Computed values

compound & symmetry & system & theory & remark & result \\
\hline
ZnTe & #216 & Shockley partial with its Burgers vector at 90° to the dislocation line, Burgers vector 1/6⟨112⟩, line along ⟨110⟩, glide plane (111), core structure: glide set, unreconstructed, dipole array with cores 20 Å apart & r²SCAN & not checked against measurements & θ_min at the Zn core 89 degrees; largest bond angle in the Zn core 121 degrees; min. ΔV_Voronoi/V_bulk, Zn core -4.2 %; upper limit of the per-atom Voronoi volume change with respect to the perfect crystal, Zn core 13.2 % \\
AlAs & F-43m & 90° Shockley partial, Burgers vector 1/6⟨112⟩, line along ⟨110⟩, glide plane (111), core structure: glide set, with the single-period reconstruction, dipole array with cores 20 Å apart & r²SCAN & not checked against measurements; the cell has little or no gap, so it may not be converged & θ_min at the Al core 95 degrees; largest bond angle in the Al core 135 degrees \\
CdTe & #216 & interstitial Frank partial, Burgers vector b = 1/3⟨111⟩, dislocation line ∥ ⟨110⟩, stacking fault plane (111), most stable core found, periodic dipole array, core–core distance 24 Å & r²SCAN & not checked against measurements & θ_min at the Te core 78 degrees; largest bond angle in the Te core 152 degrees; min. ΔV_Voronoi/V_bulk, Te core -8.3 %; upper limit of the per-atom Voronoi volume change with respect to the perfect crystal, Te core 20.8 % \\
SiC & #186 & intrinsic Frank partial, 4H polytype, b = 1/4[0001], line direction ⟨11-20⟩, stacking fault on (0001), lowest-energy core found, dislocation dipole with core separation 16 Å & r²SCAN & not checked against measurements & θ_min at the Si core 85 degrees; largest bond angle in the Si core 136 degrees; min. ΔV_Voronoi/V_bulk, Si core -6.8 %; upper limit of the per-atom Voronoi volume change with respect to the perfect crystal, Si core 19.3 % \\